Simulation summary

| compound | space group | case | theory | result |
|---|---|---|---|---|
| Sc3TaOs4 | Im-3m | - | DFT (r2SCAN) | E_f -0.50 eV per atom |
| TiGe2O6 | P42/mnm | temperature: 900, bands: hse06, carriers: holes, doping: 19 | perturbation theory (r2SCAN+U) | ε_∞ used in AMSET 4.9 |
| FeNiAl5 | Amm2 | - | DFT (r2SCAN) | compression modulus 131 GPa |
| BaGd2NiO5 | Immm | - | DFT (PBEsol) | average linear CTE at 300 K from full quasi-harmonic PBEsol calculations 13.5 ppm/K; proportion of the positive thermal expansion contribution cancelled by negative-Grüneisen phonons at 300 K in PBEsol 0.00 % |
| Sc3Ni2Al4 | P-6 | - | linear response in r2SCAN | EPC constant λ 0.30 |
| Be2GeSiP4 | I-4 | - | r2SCAN+rVV10 | D_calc 2.97 g/cm^3; energy above the lowest-energy combination of other phases 0 meV/atom; crystal binding energy relative to isolated atoms 4.25 eV per atom |
| BaSn3 | P63/mmc | - | anisotropic Eliashberg theory in PBEsol | T_c (aniso. Eliashberg) 1.5 K |
| Li2RhGa | F-43m | - | DFT (r2SCAN) | compression modulus 90 GPa |
| Sn3Te4 | R-3m | - | optB86b-vdW | D_calc 6.43 g/cm^3; energy above the lowest-energy combination of other phases 23 meV/atom; N(E_F) 0.55 per eV per atom |
| HfSnO4 | Cmmm | - | HSE06+D3 | E_f -2.71 eV per atom |
| BaPd2Cd | Pmmn | - | r2SCAN+rVV10 | compression modulus 47 GPa |
| fluorite-type PtSn2(110) slab | - | - | DFT (r2SCAN) | γ_surf 0.65 J m-2 |
| ordered Mg0.25Zn0.75S | P-43m | - | DFT (r2SCAN) | D_calc 3.56 g/cm^3; energy above the lowest-energy combination of other phases 19 meV/atom; crystal binding energy relative to isolated atoms 3.38 eV per atom |
| Ag2MgSnS4 | P-42m | - | r2SCAN+rVV10 | shear modulus G 14 GPa; tensile modulus 39 GPa |
| Cd2In2O5 | R3m | - | DFT (r2SCAN) | LTC in the direction of easiest heat flow at 300 K from the phonon Boltzmann equation at the r2SCAN level 6.39 W/mK |
| HfS2Br2 | C2/m | - | hybrid DFT (HSE06) | calculated E_g (direct) 2.61 eV |
| Sc2ZrN3(105) slab | Immm | - | DFT (PBEsol) | γ_surf 1.83 J m-2 |
| Fe3C (iron carbide) | P6322 | (20-21) face | DFT (r2SCAN) | γ_surf 2.26 J m-2 |
| La2InGe2 | P4/mbm | - | phonons alone in r2SCAN, at 300 K | electron mean free path λ at 300 K (r2SCAN, with any SOC correction) 4.0 nm; intrinsic (phonon-limited) resistivity ρ at 300 K 62.51 micro-ohm cm |
| ordered In0.5Al0.5Sb | P-4m2 | - | hybrid DFT (HSE06) | calculated band gap 1.20 eV |
| BiRuTe | P21/c | - | Boltzmann equation in r2SCAN+rVV10 | relative coherence contribution to the lattice thermal conductivity at 300 K (BTE, r2SCAN) 0.53 %; anisotropy factor κ_lat(max)/κ_lat(min) at T = 300 K from the BTE with the r2SCAN meta-GGA 1.12; minimum principal component of κ_ph(300 K) from the BTE at the r²SCAN level 11.19 W/mK; mean relative spectral width of the phonon modes at 300 K from Boltzmann transport theory at the r²SCAN level 0.39 %; Tr(κ_L)/3 at 300 K from DFT (r2SCAN) and the Boltzmann transport equation 11.94 W/mK |
| NaAcS2 | I41/amd | - | DFT (r2SCAN) | calculated band gap 3.12 eV |
| ZnCrF5 | C2/c | - | r2SCAN+U | calculated band gap 3.02 eV |
| ordered Cd0.125Zn0.875Se | F-43m | - | hybrid DFT (HSE06) | net spin moment 0.00 Bohr magnetons per atom |